Calculated properties

Crystal & System & Method & Remark & Result \\
\hline
wurtzite aluminium nitride & Al vacancy neighboring substitutional Hf on the Al site, charge +1, spin 3/2, about Cs symmetry & DD-PBE0 on HSE06 geometries & the ground state is unsure & total spin-up minus spin-down population of the Al atoms 0.03 electrons; total spin-up minus spin-down population of the Hf atoms -0.01 electrons; total spin-up minus spin-down population of the N atoms 2.98 electrons \\
the reaction MoO2I2* → MoOI2* + O* on Mo(110) precovered with 10.7 O per nm² & 1.12 nm² cell & rev-vdW-DF2 & this method missed its lab check on clean surfaces' barriers; the layer has a lower arrangement that the search missed; the barrier may be far too high, as the path may not begin at the reactant's lowest pose; the layer rearranges into a higher form than its reference, and a lower one may exist & transition-state level on the energy profile, with the gas-phase reactant as zero -2.76 eV; transition-state energy relative to that on the clean surface, both referenced to the gas phase 3.10 eV \\
rearranged form of bare monoclinic HfO2(001), then modified (O replaced by 2 F: 11.4 per nm²) & recoil ejection of HfF4 from the surface, kick along the outward normal to the group HfF4 as a whole with ligands that it shared with its neighbours, which has 2 Hf-O, 1 Hf-F and 4 F-Hf bonds to the surface and whose Hf lies 1.22 Å below the highest atom, 1.06 nm² cell at 0 K & r2SCAN & - & average Hf-O bond length to the surface before the kick 2.03 Å; bond length d_Hf–F to the substrate before the impulse 2.15 Å; average F-Hf bond length to the surface before the kick 2.13 Å; mean Hf-F bond length within the group before the kick 2.07 Å; initial net Bader charge of the group -0.21 e; pre-recoil Bader charge Q$_{B}$ of the Hf that receives the kick 2.73 e \\
Si(111) slab whose topmost Si atoms each carry one H & reaction Si-H* + SiH(NMe2)3 → Si-SiH(NMe2)2* + HNMe2 (ligand exchange on a hydrogen-ended surface), 1.15 nm² cell & r2SCAN+rVV10 & the saddle covers only part of the step; so low a frequency is only rough & lower bound on the magnitude of the unstable-mode frequency at the transition state 77 1/cm \\